Calculated properties

## Ti (P63/mmc), Bi on Ti's site
r2SCAN results
atomic magnetic moment of bismuth: 0 Bohr magnetons
defect relaxation volume: 6.7 Å3
closest Bi-Ti contact: 2.94 Å